DFT-r2SCAN run on Al3 Ga1 Pt4 (R3) finished: states at the Fermi level = 0.17 per eV per atom
DFT-r2SCAN run on LaRuAsN (P4/nmm) finished: calculated band gap = 0.0 eV
DFT-r2SCAN run on Nb1 Ru2 Zn1 (P4/mmm) finished: interband ε2 (3 eV) = 36, interband ε2 (5 eV) = 9.4
DFT-r2SCAN run on DyMgIn (P-62m) finished: width of hyperbolic range = 0.00 eV, mean interband ε2 from 800 to 2500 nm = 35
DFT-r2SCAN run on Co5ZnGa4 (P4/mmm) finished: mean Bader charge (Co) = -0.29 e, mean Bader charge (Zn) = 0.18 e, mean Bader charge (Ga) = 0.31 e
r2SCAN+U run on Sr2CoHfO6 (P4/mmm) finished: magnetic moment = 0.3 μB per atom
r2SCAN+rVV10 run on As1 N1 Sr4 Te1 (Cmcm) finished: hole mass (along c) = 0.44 m_e, hole mass (along a) = 0.45 m_e, hole mass (along b) = 1.9 m_e
DFT-r2SCAN run on Cr4 Pd1 Ru1 (F-43m) finished: reflectance (450 nm) = 68 %, reflectance (550 nm) = 68 %, reflectance (633 nm) = 65 %, reflectance (650 nm) = 64 %
DFT-r2SCAN run on Mg1 Sn1 Sr1 (Pnma) finished: electrons per atom (filled shells, Sn 5s) = 1.7, band centre from the Fermi level (filled shells, Sn 5s) = -7.51 eV, electrons per atom (filled shells, Sn 5p) = 4.5, band centre from the Fermi level (filled shells, Sn 5p) = -2.03 eV
DFT-r2SCAN run on Na2 Nb4 O11 (Cc) finished: elastic constant (C11) = 155 GPa, elastic constant (C12) = 121 GPa, elastic constant (C13) = 73.6 GPa, elastic constant (C22) = 297 GPa, elastic constant (C23) = 74.1 GPa, elastic constant (C33) = 265 GPa
DFT-r2SCAN run on Mo3 Pt1 Ta4 (Pmmm) finished: interband ε2 (0.5 eV) = 61, interband ε2 (0.75 eV) = 45, interband ε2 (1 eV) = 43, interband ε2 (1.25 eV) = 44, interband ε2 (1.5 eV) = 40, interband ε2 (2 eV) = 36
DFT-r2SCAN run on PbAl₂Si₂O₈ feldspar finished: nearest neighbours (Si–O) = 1.60 Å, nearest neighbours (Al–O) = 1.72 Å, nearest neighbours (Pb–O) = 2.48 Å